ordered K0.5Rb1.5TlI3 (C2) was studied in LDA (remark: doubtful), where its hole mass (harmonic mean over directions) equals 0.818 m_e.
Within r2SCAN+D3(BJ)-ATM, RbIrS2 (R3m) is found to have a hole mass (harmonic mean over directions) of 0.969 m_e.